Simulation summary

## chalcopyrite InCuSe$_2$, biaxially strained by +3% in the (001) plane, cell otherwise fixed
SevenNet-l3i5 (machine-learned potential) results
strain energy: 15.45 meV per atom
average in-plane normal stress (+ tensile, − compressive): 3.031 GPa